DFT results

## Na2ScSbS4 (P2/m)
HSE results
theoretical band gap Eg: 2.17 eV

## Ni₃CaB (P4mm), using the CaPt₃B cell parameters
optPBE-vdW results
remark: doubtful: a control may not isolate what it is meant to, or may not be quite as described; without LO-TO splitting
ω_max(Γ): 421 cm⁻¹

## In₄CuAu (P4/mmm), biaxially strained by +0.5% in the (110) plane
PET-MAD-S 1.6 (machine-learned potential) results
softest optical mode frequency at q = 0 (negative if unstable): 55.79 cm⁻¹

## Ti₅Ge (Cmmm)
GGA-PBEsol results
formation enthalpy: -0.29 eV per atom

## In₄PBi₃ (P4̄3m)
HISS results
volume per atom: 34.0 Å3/atom

## Al₂ZnSe₄ (I4̄2m)
PET-MAD-S 1.6 (machine-learned potential) results
average lattice thermal conductivity at 300 K: 9.936 W/mK
κL perpendicular to c at 300 K: 10.53 W/mK
κL along the c axis at 300 K: 8.758 W/mK
average lattice thermal conductivity of the isotopically pure crystal at 300 K: 10.38 W/mK

## Al₂InP₃ (I4̄m2)
r²SCAN results
softest optical mode frequency at q = 0 (negative if unstable): 90.96 cm⁻¹

## Al₂Ta₃ZrC₂ (P3m1)
PET-OMAD-S (machine-learned potential) results
formation enthalpy: -0.62 eV per atom